First-principles data

1. Cu(100) (clean surface), ordered monolayer of the carboxylic acid C13H23F3O2 (R-COOH → RCOO* + ½ H2, R = 12,12,12-trifluorododecyl), coverage 3.94 molecules nm⁻², 1 per surface cell: r²SCAN+rVV10 on rev-vdW-DF2 geometries (remark: not checked against measurements) ΔE_rxn per molecule (vs uncoated surface + gas, negative if favourable) -2.24 eV, WF of the uncoated surface 4.66 eV
2. Si2N2O (Cmc21), Cr on Si's site, net spin 1 μB at charge +1 and 2 μB at charge 0: r²SCAN (remark: this method missed its lab check) charge-state transition level (0/+) referenced to the VBM 0.59 eV, charge-state transition level (0/+) under the CBM 5.04 eV
3. α-cristobalite SiO₂(101) slab with single (Q3) silanols at a coverage of 4.9 nm⁻², Zr atom (bonded to 4 O, and to O of the surface) of intact adsorbed Zr(OEt)4, surface concentration Γ = 0.61 nm⁻²: r²SCAN ΔSCF on r²SCAN+rVV10 geometries (remark: not checked against measurements; less sure for a transition metal in a compound) core-level Zr 3d5/2 binding-energy shift (relative to Zr bonded to 4 O in gaseous Zr(OEt)4) 0.26 eV, initial-state part of the Zr 3d5/2 shift (relative to Zr bonded to 4 O in gaseous Zr(OEt)4) 0.87 eV, final-state (screening) part of the Zr 3d5/2 shift (relative to Zr bonded to 4 O in gaseous Zr(OEt)4) -0.61 eV
4. monoclinic HfO₂ (P2₁/c), Sr_Hf-Si_Hf pair, charge -1, spin 1/2, about C1 symmetry, nucleus: Hf with 7 O at 2.05 to 2.23 Å, 2.16 Å from the atom with the most spin: PBEsol on HSE06 geometries (remark: this charge is never the stable one; the isotropic part lacks core polarization) ¹⁷⁷Hf Fermi contact hyperfine interaction -8.48 MHz, ¹⁷⁷Hf anisotropic hyperfine parameter b (A∥ = a + 2b) -0.40 MHz
5. Ta adatom on freestanding pristine 1H-WSe₂ monolayer, biaxially stretched by 2%: HSE06+rVV10 on r²SCAN+rVV10 geometries (remark: not checked against measurements; the top is a crossing of two electronic states; assumes that the spin changes freely) energy barrier for passing through the monolayer from its lowest-energy site 3.60 eV
6. tetragonal HfSiO₄ (I4₁/amd), Mn_Hf, charge -2, spin 5/2, about D2d symmetry, nucleus: O with 1 Si at 1.60 Å, 1 Hf at 2.15 Å and 1 Mn at 2.17 Å, 2.17 Å from the atom with the most spin, mean of 4 alike: HSE06 ¹⁷O principal hyperfine coupling constant (smallest in magnitude) -7.17 MHz, oxygen-17 hyperfine interaction tensor eigenvalue with the middle absolute value -7.48 MHz, largest-magnitude principal value of the ¹⁷O hyperfine tensor -10.7 MHz, core spin-polarisation contribution to A_iso(¹⁷O) 0.36 MHz
7. w-AlN, V_N-V_Al pair, spin-polarized, total moment 0 μB at charge state +2 and 1 μB at charge state +1: HSE06 (remark: the spin is unsure; may be a broken-symmetry spin state; such values missed their lab check) lattice relaxation energy in charge state +2, starting from the relaxed structure of charge state +1 0.64 eV, HR factor, q = +2, starting at the q = +1 geometry 9.9, effective phonon frequency ħΩ for charge state +2 in the +2/+1 configuration coordinate diagram 54 meV, lattice relaxation energy in charge state +1, starting from the relaxed structure of charge state +2 0.70 eV, HR factor, q = +1, starting at the q = +2 geometry 10, effective phonon frequency ħΩ for charge state +1 in the +2/+1 configuration coordinate diagram 58 meV
8. amorphous In-Ga-Zn oxide (In:Ga:Zn = 2:3:1), O atom (bonded to 1 In and 2 Ga; 3.16 Å from the defect) at an O vacancy holding two H (charge 0; as two H on metals; the missing O was bonded to 1 In, 2 Ga and 1 Zn; nearest metals Ga at 2.0 Å, Ga at 2.2 Å, In at 2.3 Å, Zn at 2.8 Å and Ga at 3.4 Å): HSE06 on r²SCAN geometries (remark: such values missed their lab check; a learned potential made the glass) nuclear quadrupole coupling constant C_Q of ¹⁷O 5.24 MHz